According to DFT (r2SCAN), Hg8S6SeTe [R3m] (fixed Cd8S6SeTe cell) has a mean nearest-neighbour (NN) spacing of 2.574 Å and a mean distance between the mercury site and the 4 closest atoms of 2.599 Å.
At the hybrid DFT (HSE06) level, Mg2Cd3Se5 (magnesium cadmium selenide) [R-3m] ([1-100], [11-20] shear strain component = +5.4%) shows a mean nearest-neighbour (NN) spacing of 2.743 Å, a shortest Se nearest-neighbour distance of 2.711 Å and a longest Se bond length in the first coordination shell of 2.876 Å.